Simulation summary

rev-vdW-DF2 gives single-layer PtS2 stacked on polar single-layer Ga2S3 with the α-In2Se3 structure (1×1 stacked on 1×1, lattice mismatch accommodated by straining the polar layer, when its dipole moment, initially directed away from PtS2, is reversed) (remark: not checked against measurements) a change in total energy per unit area of 1.06 meV Å⁻², an electrostatic potential step change, top minus bottom vacuum of 2.810 V, a change in valence band offset (PtS2 VBM minus polar-layer VBM) of -1.359 eV and a change in the mean on-site electrostatic potential of PtS2 referenced to that of the polar layer of 1.358 V.